Calculated properties

r²SCAN predicts that NaCdPO4 (space group Pnma) has a clamped-ion dielectric permittivity ε(∞) of 2.78, an ionic dielectric constant ε_ion of 3.98, a refractive index n of 1.67, a Δn of 0.038, an electronic zero-frequency reflectivity R(0) of 0.062 and a clamped-ion polarisability of 7.91 Å³ per formula unit. r²SCAN gives SrTa2O6 (space group Pnma, no. 62) a most intense Raman peak of 677 cm-1, a percentage contribution of the strongest mode to the total integrated Raman intensity of 25, a scattering efficiency of the strongest Raman-active phonon of 280 ×10⁻⁹ per cm per sr, a Raman efficiency summed over all modes of 1100 ×10⁻⁹ per cm per sr and a mean ε∞ of 4.47.